Simulation summary

According to r²SCAN-D4//ωB97X-D3(BJ), the gas-phase silylation NbH3Cp2 + SiH4 → NbH2(SiH3)Cp2 + H2 (remark: not checked against measurements; a lower saddle may exist) has an activation enthalpy at 298 K (from separated reactants, singlet path) of 196.7 kJ/mol. At the LAK on r²SCAN geometries level, an O atom (bonded to 4 In; 3.10 Å from the defect) at interstitial H (charge +1; as a hydroxyl; nearest metals Zn at 2.3 Å, In at 2.6 Å, In at 2.7 Å, In at 2.8 Å and In at 3.0 Å) in amorphous In-Zn mixed oxide with a molar In-to-Zn ratio of 2:1 (remark: such values missed their lab check; a learned potential made the glass) shows a quadrupole coupling C_Q of ¹⁷O of -2.12 MHz. At the DFT-PBEsol level, S at the symmetric tilt GB in hcp Ru with boundary plane (10-13) and tilt axis [1-210] (segregant areal density 1.5 nm^-2) (remark: the same calculation in r2SCAN missed its lab check) shows a segregation energy from its most stable site in bulk Ru (negative if bound) (most stable site) of -1.35 eV. According to DD-PBE0 on HSE06 geometries, the F-Sc pair (F_O–Sc_Mg) in rock-salt MgO (charge 0, spin 1, about Cs symmetry, nucleus: Sc with 5 O at 2.19 to 2.26 Å and 1 F at 2.34 Å, part of the defect and with the most spin) (remark: not checked against measurements; the ground state is unsure) has a quadrupole coupling eQVzz/h of ⁴⁵Sc of 15.0 MHz. At the harmonic transition-state theory on rev-vdW-DF2 level, the surface reaction cyclo[C(CH3)CH2CH2CH2CH2](ads) → cyclo[C(CH3)CH2CH2CH2CH](ads) + H(ads) on HfN(100) with mixed Hf/N termination (remark: this method missed its lab check on barriers) shows a log10 of the forward rate constant in s⁻¹ (200 °C) of 2.2, a log10 of the forward rate constant in s⁻¹ (300 °C) of 4.2, a log10 of the forward rate constant in s⁻¹ (400 °C) of 5.6 and a log10 of the backward rate constant in s⁻¹ (300 °C, per site at unit coverages) of 4.7. According to RPBE at r²SCAN's lattice, Ag on Cd's site next to Na on Cd's site in zinc-blende CdTe (space group F-43m) (charge 0, Cs symmetry, local vibrational mode: the 3rd highest of 4 found about its light atoms) (remark: may lie within the host's longitudinal optical band) has a harmonic wavenumber (64-site cell, one k-point) of 169 cm-1. At the DD-RSH-CAM level, Mg-site Si (Si_Mg) in ordered Mg0.5Zn0.5Se (space group P-4m2) (chemically ordered alloy) shows a highest stable charge of 2 e and a lowest stable charge of 0.00 e. According to binary-encounter-Bethe (BEB) theory on G0W0 levels//ωB97X-D3(BJ), gaseous SiH3(NCO) (name: (isocyanato)silane) (remark: not checked against measurements) has an electron-impact ionization rate coefficient (Maxwellian electrons, kT = 2 eV) of 1.1e-16 m³/s, an electron-impact ionization rate coefficient (Maxwellian electrons, kT = 3 eV) of 1.1e-15 m³/s, an electron-impact ionization rate coefficient (Maxwellian electrons, kT = 5 eV) of 9e-15 m³/s and an electron-impact ionization rate coefficient (Maxwellian electrons, kT = 10 eV) of 5.3e-14 m³/s.